DFT results

| Compound | Case | Method | Remark | Result |
|---|---|---|---|---|
| bond-breaking step that turns adsorbed OSiO into adsorbed SiO plus oxygen adatom on Co/Si-terminated CoSi(100) | - | rev-vdW-DF2 | not checked against measurements | reaction energy with each species adsorbed separately 0.56 eV |
| otherwise adsorbate-free Si(001)-(2×1) | reaction Br* + H* → HBr(g) (recombinative desorption) at neighbouring atoms of two dimers in one row (Si-Br and Si-H), 2.36 nm² simulation cell | r²SCAN+rVV10 | not checked against measurements; the reference surface relaxed to a lower form | ΔE_rxn (separated products) 2.86 eV |
| formation of Sc(CH3CH(CH2)CH3)Br2* and Al(CH3CH(CH2)CH3)2Br* from ScBr2* and Al(CH3CH(CH2)CH3)3Br* on the Al/Sc-terminated Al3Sc(111) slab | - | RPBE//rev-vdW-DF2 | this method puts whole depositions too far uphill | reaction energy with each species adsorbed separately -0.82 eV |
| clean W(110) | reaction Zr(NMe2)4 → Zr(NMe2)3* + NMe2* (Zr(NMe2)4 = tetrakis(dimethylamido)zirconium) at a full inhibitor layer of acetic acid (bound by AcOH → C2H3O2* + ½ H2; 7.4 per nm²), less one molecule per cell,, 1.48 nm² periodic slab model | rev-vdW-DF2//r²SCAN+rVV10 | not checked against measurements; the inhibitors move aside, over an unknown barrier | reaction energy to the adsorbed products, relative to the separated reactants 1.40 eV |
| reaction H2* + Cl* → HCl* + H* on Mo/N-terminated β-Mo2N(001) | - | r²SCAN+rVV10//rev-vdW-DF2 | not checked against measurements | reaction energy with each species adsorbed separately 1.80 eV |
| MoOI3(a) → MoOI2(a) + I(a) on the Si-terminated (110) face of Mo3Si | - | r²SCAN+rVV10//rev-vdW-DF2 | this method puts whole depositions too far uphill | reaction energy with each species adsorbed separately -0.24 eV |
| cyclo[C(C(CH2)(CH3))CH(O)CHC(CH2)CHCH](ads) + O(ads) → cyclo[C(C(CH2)2)CH(O)CHC(CH2)CHCH](ads) + OH(ads) on Ru(0001) | - | RPBE//rev-vdW-DF2 | not checked against measurements | reaction energy with each species adsorbed separately 0.11 eV |
| dried a-SiO2 with strained, exposed Si sites and 1.4 free OH/nm² | reaction PH2(tBu) → PH2* + tBu* (opening one of the surface's Si-O bonds; PH2(tBu) = (tert-butyl)phosphine), 1.45 nm² periodic slab model | optB88-vdW//r²SCAN+rVV10 | not checked against measurements; one patch of a glass that a learned potential made; the slab has a lower form | energy of the adsorbed products relative to the separated reactants, with surface annealing -1.00 eV |
| hydroxylated m-ZrO2(-111) with 4.5 × 10¹⁴ bridging OH/cm² | reaction O-H* + MoCl5 → O-MoCl4* + HCl at a full inhibitor layer of aniline (bound by aniline + OH* → C6H6N* + H2O; 2.3 per nm²), 1.33 nm² periodic slab model | HSE06-D3(BJ)//r²SCAN+rVV10 | not checked against measurements; the separated products may be too high | reaction energy to the fully separated products, referenced to the separated reactants -1.58 eV |
| otherwise clean Si(001)-(2×1) with one subsurface As atom directly below the reaction site | reaction H* + H* → H2(g) (recombinative desorption) at neighbouring atoms of two dimers in one row (Si-H and Si-H), 2.36 nm² simulation cell | HSE06-D3(BJ)//r²SCAN+rVV10 | not checked against measurements; a bare dimer is flat rather than buckled in some state; its electronic state is in doubt | ΔE_rxn (separated products) 2.03 eV; ΔEr to the adsorbed product state, prior to desorption 2.24 eV |
| CHNH2(a) → CHNH(a) + H(a) on the Si-terminated (111) face of CoSi2 | - | RPBE//rev-vdW-DF2 | not checked against measurements | reaction energy with each species adsorbed separately -0.25 eV |
| dissociation of adsorbed SiHF2 into adsorbed SiHF and F on Mo(111) | - | RPBE//rev-vdW-DF2 | not checked against measurements | reaction energy with each species adsorbed separately -0.25 eV |